PBE gives orthorhombic NbZrHf$_2$O$_8$ (Pmm2, No. 25) (+2% axial strain in the [100] direction) (remark: doubtful) an electronic density of states near the Fermi level (within about 0.4 eV) of 0.257 states/eV per atom. LAK gives orthorhombic WHfO$_4$ (Pmmm, No. 47) an electronic density of states near the Fermi level (within about 0.4 eV) of 0.470 states/eV per atom. LDA predicts that hexagonal Mo$_2$WNbS$_8$ (P-6m2, No. 187) (remark: doubtful) has an electronic density of states near the Fermi level (within about 0.4 eV) of 0.192 states/eV per atom. LDA gives tetragonal Mn$_2$AsCl (P4mm, No. 99) an electronic density of states near the Fermi level (within about 0.4 eV) of 0.274 states/eV per atom and a largest atomic spin magnetic moment of 3.920 μ_B. rev-vdW-DF2 predicts that Os3NiSb3As5 (Pm) (-1% biaxial strain in the (001) plane) (remark: doubtful) has an electronic density of states near the Fermi level (within about 0.4 eV) of 0.269 states/eV per atom. r2SCAN+D3(BJ) predicts that AlB5As6 (Amm2) (at 2 GPa) (remark: doubtful) has an electronic density of states near the Fermi level (within about 0.4 eV) of 0.075 states/eV per atom. PBEsol gives Co3Ni2Si10 (R-3m) (-1.5% biaxial strain in the (11-20) plane) an electronic density of states near the Fermi level (within about 0.4 eV) of 0.203 states/eV per atom. PBEsol gives rhombohedral Ag$_2$Ba$_3$ (R-3, No. 148) (-2% axial strain in the [11-20] direction) an electronic density of states near the Fermi level (within about 0.4 eV) of 0.910 states/eV per atom, a ΔE vs. the undeformed cell of 1.064 meV atom⁻¹ and a uniaxial stress (+ tensile, − compressive) of -0.403 GPa.